Calculated properties

When the 16-formula-unit cell of α-PbO₂-phase TiO₂ containing 1 B and 1 Ta in place of Ti atoms (most stable of the configurations tested, unstressed) is calculated with DFT-LDA (remark: the same calculation in r2SCAN+rVV10 missed its lab check; the rutile cell can't hold a distortion that may lower it; these methods wrongly put other TiO2 phases below rutile; the α-PbO2-type cell's phonons weren't tested), the total energy with respect to the rutile phase is -12.8 meV per formula unit.
When anatase TiO2 with 1 Al for Ti and 1 V for Ti in 16 formula units (lowest arrangement found, stress-free) is calculated with DFT-LDA (remark: the same calculation in r2SCAN+rVV10 missed its lab check; these methods wrongly put other TiO2 phases below rutile), the total energy with respect to the rutile phase is -11.7 meV per formula unit.
We ran r2SCAN+rVV10 on the 16-formula-unit cell of α-PbO₂-phase TiO₂ containing 1 Ga and 1 P in place of Ti atoms (most stable of the configurations tested, unstressed) (remark: this method missed its lab check; the rutile cell can't hold a distortion that may lower it; these methods wrongly put other TiO2 phases below rutile; the α-PbO2-type cell's phonons weren't tested) and found that its total energy with respect to the rutile phase is -11.6 meV per formula unit.
We ran HSE06 on r2SCAN+rVV10 geometries on (Dy, F)-codoped TiO₂ in the α-PbO₂ structure (1 Dy_Ti + 1 F_O in 16 f.u.) (most stable of the configurations tested, unstressed) (remark: the same calculation in r2SCAN+rVV10 missed its lab check; the rutile cell can't hold a distortion that may lower it; the frozen 4f shell biases this method; these methods wrongly put other TiO2 phases below rutile; the α-PbO2-type cell's phonons weren't tested) and found that its total energy with respect to the rutile phase is -21.0 meV per formula unit.
When the 16-formula-unit cell of α-PbO₂-phase TiO₂ containing 1 Sc and 1 Sb in place of Ti atoms (most stable of the configurations tested, unstressed) is calculated with HSE06 on r2SCAN+rVV10 geometries (remark: the same calculation in r2SCAN+rVV10 missed its lab check; these methods wrongly put other TiO2 phases below rutile; the α-PbO2-type cell's phonons weren't tested), the total energy with respect to the rutile phase is -8.7 meV per formula unit.
When α-PbO₂-structured TiO₂ with 1 Ce replacing Ti for every 16 formula units (at equilibrium lattice parameters) is calculated with DFT-LDA (remark: the same calculation in r2SCAN+rVV10 missed its lab check; the rutile cell can't hold a distortion that may lower it; these methods wrongly put other TiO2 phases below rutile; the α-PbO2-type cell's phonons weren't tested), the total energy with respect to the rutile phase is -50.8 meV per formula unit.
We ran HSE06 on r2SCAN+rVV10 geometries on anatase-phase TiO₂ with 1 In substituted for Ti and 1 H inserted interstitially in a cell of 16 formula units (most stable of the configurations tested, unstressed) (remark: the same calculation in r2SCAN+rVV10 missed its lab check; the rutile cell can't hold a distortion that may lower it; these methods wrongly put other TiO2 phases below rutile) and found that its total energy with respect to the rutile phase is -66.3 meV per formula unit.
When anatase-type TiO₂ with S occupying 1 of the O sites in 16 formula units (at equilibrium lattice parameters) is calculated with DFT (PBEsol) (remark: the same calculation in r2SCAN+rVV10 missed its lab check; the rutile cell can't hold a distortion that may lower it; these methods wrongly put other TiO2 phases below rutile), the total energy with respect to the rutile phase is -49.4 meV per formula unit.
When W-doped anatase TiO₂ (2 W on Ti sites and 1 Ti vacancy per 16 formula units) (most stable of the configurations tested, unstressed) is calculated with DFT (PBEsol) (remark: the same calculation in r2SCAN+rVV10 missed its lab check; these methods wrongly put other TiO2 phases below rutile), the total energy with respect to the rutile phase is -23.8 meV per formula unit.